Simulation summary

1. single H atom trapped in an O vacancy in low-density amorphous InGaZnO4 (5.24 g cm⁻³), charge 0, H coordinated by Ga at 1.72 Å and Zn at 1.74 Å, nearest-neighbour O of H at 2.48 Å: r2SCAN meta-GGA (remark: a learned potential made the glass) H Bader charge -0.46 e